- molybdenum oxide (MoO3), free-standing 2D crystal: PBEsol IP 8.50 eV
- MgH2O2, free-standing 2D crystal: PBEsol+U IP 4.42 eV
- hafnium tin sulfide (HfSnS4), free-standing 2D crystal: PBE IP 6.61 eV
- indium iodide (InI), free-standing 2D crystal, +1.6% in-plane biaxial strain: PBEsol IP 4.82 eV
- titanium tin sulfide (TiSnS4), free-standing 2D crystal, with the lattice vectors of ZrSnS4: PBE IP 6.60 eV
- nickel vanadium oxide (NiV2O6), free-standing 2D crystal, +1.5% in-plane biaxial strain: PBEsol+U IP 6.71 eV
- gallium telluride (GaTe), free-standing 2D crystal, uniaxial ΔL/L0 = +1.5% along the in-plane direction orthogonal to a shortest lattice vector: PW91 IP 5.35 eV
- Hf4SeS7, free-standing 2D crystal: PBEsol IP 6.16 eV
- Hf3S5Se, sheet, +0.75% biaxial strain in its plane: PBEsol IP 6.19 eV
- ScBiSb2Se2Te4, free-standing 2D crystal, uniaxial ε = +3% along the shortest lattice translation: PBE (remark: doubtful) IP 5.50 eV
- tungsten sulfide (WS2), free-standing 2D crystal, uniaxial ε = +3% along the shortest lattice translation: PBE IP 5.65 eV
- BiSBr, free-standing 2D crystal: LDA IP 6.77 eV
- GeSb2S4, free-standing 2D crystal, -0.5% in-plane biaxial strain: r2SCAN (remark: doubtful) IP 5.05 eV
- Hf2PtS5Se, sheet: WC (remark: doubtful) IP 6.00 eV
- O3Br, free-standing 2D crystal: PBE IP 8.12 eV
- tin selenide (SnSe2), free-standing 2D crystal, uniaxial ΔL/L0 = +2.4% along the in-plane direction orthogonal to a shortest lattice vector: PBE IP 6.05 eV
- bismuth sulfide (Bi2S3), free-standing 2D crystal, -1% in-plane biaxial strain: PBEsol IP 6.35 eV
- aluminum selenide (AlSe), free-standing 2D crystal, with the lattice vectors of GaSe: r2SCAN+SOC IP 6.00 eV
- InSbSeTe2, free-standing 2D crystal: HSE06 IP 5.80 eV
- W2Se3Te, free-standing 2D crystal, uniaxial strain of +3% in the sheet plane, transverse to the shortest primitive vector, no Poisson relaxation: PBEsol (remark: doubtful) IP 5.27 eV
- ScBiSb2S6, free-standing 2D crystal: PBEsol (remark: doubtful) IP 6.14 eV
- Bi3SbTe6, free-standing 2D crystal, +2.4% uniaxial strain along the shortest lattice vector, other dimensions fixed: PBE IP 5.34 eV
- GaAsSe2Te, sheet: PBEsol (remark: doubtful) IP 5.48 eV
- Mo3S4Se2, free-standing 2D crystal: PBEsol (remark: doubtful) IP 5.48 eV
- GeSb2Te4, sheet: SCAN (remark: doubtful) IP 4.68 eV
- GeSc2Se4, free-standing 2D crystal, -1.5% in-plane biaxial strain: vdW-DF-C09 (remark: doubtful) IP 5.23 eV
- BiOI, free-standing 2D crystal, uniaxial ε = +2% along the shortest lattice translation: LAK IP 6.49 eV
- BiInSe3, sheet: r2SCAN IP 6.03 eV
- MoSe2, sheet: SCAN IP 5.55 eV
- CdSeMoO6, free-standing 2D crystal, +0.5% in-plane biaxial strain: revTPSS IP 8.49 eV
- In3GaTe2Se2, free-standing 2D crystal, uniaxial ΔL/L0 = -1% along the in-plane direction orthogonal to a shortest lattice vector: HSE06 (remark: doubtful) IP 6.10 eV
- tungsten molybdenum telluride (W2MoTe6), free-standing 2D crystal: HSE06@PBE IP 4.84 eV